DFT results

LiNi2Ga (Fm-3m); r²SCAN; ρ<sub>calc</sub> 7.23 g/cm3; energy of cohesion 3.74 eV per atom; density of states at the Fermi level 0.344 per eV per atom
orthorhombic Nd(OH)<sub>3</sub>·2H<sub>2</sub>O (Pnma); r2SCAN+rVV10; ρ<sub>calc</sub> 3.32 g/cm3; decomposition energy ΔE<sub>d</sub> (compound minus competing phases) 55 meV/atom
InBr3 (P21/c); r2SCAN+rVV10; ρ<sub>calc</sub> 4.39 g/cm3; energy of cohesion 2.68 eV per atom [expt.: InBr3 (C2/m): density = 4.74 g/cm³ (298 K), cohesive energy = 2.59 eV per atom (heats of formation)]
hexagonal sodium strontium iridium oxide Na<sub>3</sub>Sr<sub>2</sub>Ir<sub>3</sub>O<sub>12</sub> (P-62m); PBE; ρ<sub>calc</sub> 6.33 g/cm3; decomposition energy ΔE<sub>d</sub> (compound minus competing phases) -25 meV/atom; energy of cohesion 4.71 eV per atom; density of states at the Fermi level 0.38 per eV per atom
cubic intermetallic LiZrIrSn (F-43m); r²SCAN; ρ<sub>calc</sub> 10.09 g/cm3; energy of cohesion 5.26 eV per atom
NiCuAl2 (Fm-3m); PBE; ρ<sub>calc</sub> 5.79 g/cm3; decomposition energy ΔE<sub>d</sub> (compound minus competing phases) 27 meV/atom; energy of cohesion 4.22 eV per atom; density of states at the Fermi level 0.23 per eV per atom
Hf5Al3N (P63/mcm); r²SCAN; ρ<sub>calc</sub> 10.33 g/cm3; decomposition energy ΔE<sub>d</sub> (compound minus competing phases) 47 meV/atom; energy of cohesion 6.01 eV per atom; density of states at the Fermi level 0.57 per eV per atom
trigonal magnesium cobalt fluoride MgCoF<sub>6</sub> (P-31c); r2SCAN+U; ρ<sub>calc</sub> 3.80 g/cm3; decomposition energy ΔE<sub>d</sub> (compound minus competing phases) 12 meV/atom
MgZnS2 (Pmc21); r²SCAN; ρ<sub>calc</sub> 3.02 g/cm3; decomposition energy ΔE<sub>d</sub> (compound minus competing phases) 26 meV/atom; energy of cohesion 3.58 eV per atom
Tm5Ag12In3 (R-3m), no spin; PBE; ρ<sub>calc</sub> 9.99 g/cm3; density of states at the Fermi level 0.44 per eV per atom
rhombohedral sodium lutetium gold oxide NaLu<sub>2</sub>AuO<sub>4</sub> (R-3m); r²SCAN; ρ<sub>calc</sub> 9.05 g/cm3; decomposition energy ΔE<sub>d</sub> (compound minus competing phases) 110 meV/atom; energy of cohesion 5.74 eV per atom
monoclinic lithium tin silicide Li<sub>9</sub>Sn<sub>2</sub>Si (P2/m); r²SCAN; ρ<sub>calc</sub> 2.69 g/cm3; decomposition energy ΔE<sub>d</sub> (compound minus competing phases) 14 meV/atom; energy of cohesion 2.48 eV per atom; density of states at the Fermi level 0.15 per eV per atom
orthorhombic palladium silver silicide Pd<sub>2</sub>AgSi (Cmcm); r²SCAN; ρ<sub>calc</sub> 9.55 g/cm3; decomposition energy ΔE<sub>d</sub> (compound minus competing phases) 93 meV/atom; energy of cohesion 4.35 eV per atom; density of states at the Fermi level 0.30 per eV per atom
tetragonal zirconium titanium arsenide ZrTiAs (P4/nmm); r²SCAN; ρ<sub>calc</sub> 6.70 g/cm3; decomposition energy ΔE<sub>d</sub> (compound minus competing phases) -80 meV/atom; energy of cohesion 5.51 eV per atom; density of states at the Fermi level 0.54 per eV per atom
rhombohedral cobalt iron aluminum oxide Co<sub>2</sub>Fe<sub>3</sub>AlO<sub>8</sub> (R3m); r2SCAN+U; ρ<sub>calc</sub> 5.00 g/cm3; decomposition energy ΔE<sub>d</sub> (compound minus competing phases) 60 meV/atom
hexagonal intermetallic TaRhSn (P6<sub>3</sub>/mmc); r²SCAN; ρ<sub>calc</sub> 12.99 g/cm3; decomposition energy ΔE<sub>d</sub> (compound minus competing phases) 231 meV/atom; energy of cohesion 5.84 eV per atom; density of states at the Fermi level 0.60 per eV per atom
Gd2Cu7 (Cmcm); PBE; ρ<sub>calc</sub> 8.90 g/cm3; decomposition energy ΔE<sub>d</sub> (compound minus competing phases) 11 meV/atom; energy of cohesion 3.76 eV per atom; density of states at the Fermi level 0.60 per eV per atom
FeO(OH) (Pca21); r2SCAN+rVV10; ρ<sub>calc</sub> 4.72 g/cm3; decomposition energy ΔE<sub>d</sub> (compound minus competing phases) 99 meV/atom; energy of cohesion 4.62 eV per atom [expt.: FeO(OH) (goethite, Pnma): density = 4.28 g/cm³ (natural mineral, given as specific gravity)]
tetragonal rubidium rhenium oxide RbReO<sub>4</sub> (I4<sub>1</sub>/a); optB86b-vdW; ρ<sub>calc</sub> 4.98 g/cm3; decomposition energy ΔE<sub>d</sub> (compound minus competing phases) -196 meV/atom [expt.: density = 4.99 g/cm³ (H0_4)]
monoclinic lead hafnium oxide PbHf<sub>2</sub>O<sub>5</sub> (C2/m); r²SCAN; ρ<sub>calc</sub> 9.55 g/cm3; energy of cohesion 6.81 eV per atom
monoclinic lithium cobalt fluoride Li<sub>5</sub>Co<sub>2</sub>F<sub>12</sub> (C2); r2SCAN+U; ρ<sub>calc</sub> 3.08 g/cm3; decomposition energy ΔE<sub>d</sub> (compound minus competing phases) 24 meV/atom
monoclinic GaHO<sub>2</sub> (Cm); r²SCAN; ρ<sub>calc</sub> 5.31 g/cm3; decomposition energy ΔE<sub>d</sub> (compound minus competing phases) 18 meV/atom; energy of cohesion 4.42 eV per atom [expt.: GaHO2 (orthorhombic, Pnma): density = 5.2 g/cm³]
rhombohedral La<sub>8</sub>Mg<sub>3</sub>Mn<sub>4</sub>NiO<sub>24</sub> (R-3); r2SCAN+rVV10; ρ<sub>calc</sub> 6.67 g/cm3; decomposition energy ΔE<sub>d</sub> (compound minus competing phases) 0 meV/atom; energy of cohesion 6.34 eV per atom
rhombohedral ordered CsBr<sub>0.5</sub>Cl<sub>0.5</sub> (R-3m); r2SCAN+rVV10; ρ<sub>calc</sub> 3.58 g/cm3; decomposition energy ΔE<sub>d</sub> (compound minus competing phases) 42 meV/atom; energy of cohesion 3.25 eV per atom